Rb4Au2O (C2/m), (010) surface, 8.7 Å film | r2SCAN+D3(BJ) | γ_surf: 0.33 J m-2